Simulation summary

Crystal	Space group	System	Method	Em (Cu_i, lowest-barrier path, HSE06) [eV]
Sc4C3	I-43d	-	a search for hops corrected in HSE06 (with a learned potential, which alone relaxed some or all structures)	0.341
manganese(II,III) oxide	I41/amd	-	HSE06 (on a learned potential's structures, which DFT didn't relax again where its forces were small, with any size correction from that potential's own relaxations, and in HSE06's lattice)	0.388
YIG (YIG)	-	-	a search for hops corrected in HSE06 (with a learned potential, which alone relaxed some or all structures)	0.415
BaCd2V2O8	I41/acd	-	a search for hops corrected in HSE06 (with a learned potential, which alone relaxed some or all structures)	0.538
Sc3CrO6	R-3	-	HSE06 (on a learned potential's structures, which DFT didn't relax again where its forces were small, with any size correction from that potential's own relaxations, and in HSE06's lattice)	1.295
barium cobalt vanadate	I41/acd	-	a search for hops corrected in HSE06 (with a learned potential, which alone relaxed some or all structures)	1.007
nickel tungstate	P2/c	-	HSE06 (on a learned potential's structures, which DFT didn't relax again where its forces were small, with any size correction from that potential's own relaxations, and in HSE06's lattice)	0.289
CdGaBO4	I-4	-	HSE06 (on a learned potential's structures, which DFT didn't relax again where its forces were small, with any size correction from that potential's own relaxations, and in HSE06's lattice)	1.406
SrTiGeO5	P21/c	-	HSE06 (on a learned potential's structures, which DFT didn't relax again where its forces were small, with any size correction from that potential's own relaxations, and in HSE06's lattice)	1.336
Sr6ScCr(BO3)6	R-3	-	HSE06 (on a learned potential's structures, which DFT didn't relax again where its forces were small, with any size correction from that potential's own relaxations, and in HSE06's lattice)	0.581
Ba4Mn3O10	Cmce	-	a search for hops corrected in HSE06 (with a learned potential, which alone relaxed some or all structures)	0.96
BaEr2NiO5	Immm	-	a search for hops corrected in HSE06 (with a learned potential, which alone relaxed some or all structures)	1.16
hexagonal zinc metatitanate	-	-	HSE06 (on a learned potential's structures, which DFT didn't relax again where its forces were small, with any size correction from that potential's own relaxations, and in HSE06's lattice)	0.726
cubic pyrochlore yttrium pyrogermanate	-	-	a search for hops corrected in HSE06 (with a learned potential, which alone relaxed some or all structures)	1.961
YSc3O6	Ia-3	ion: Cu, by: interstitial, directions: 1	a search for hops corrected in HSE06 (with a learned potential, which alone relaxed some or all structures)	0.919
Ca2CrWO6	P21/c	-	a search for hops corrected in HSE06 (with a learned potential, which alone relaxed some or all structures)	0.614